We ran PBEsol+D3(BJ) on a neutral vacancy on the As sublattice (V$_{As}$) (site 4 of 5) in ordered InP$_{0.375}$As$_{0.625}$ (space group #156) (48 atoms per supercell) (remark: doubtful) and found that its M$_{tot}$ per cell is 0.334 Bohr magnetons and its largest single-site spin moment (m$_{max}$) is 0.033 Bohr magnetons.
When the (10-10) surface of Hf$_{3}$IrAl$_{3}$Si$_{2}$ (space group #189) (5.7 Å slab) is calculated with PET-OMat-S (machine-learned potential), the surface energy per unit area is 1.61 J/m2.
We ran r²SCAN on the neutral Ti self-interstitial (Ti$_{i}$) in Ti$_{2}$Ge (space group #129) (24 atoms per supercell) and found that its largest displacement of a host atom is 0.391 angstrom.
We ran vdW-DF-C09 on the (110) surface of Rh4Co (space group I4/m) (12.5 Å film) (remark: doubtful: it includes the strain energy of another functional's geometry) and found that its surface energy per unit area is 3.32 J/m2.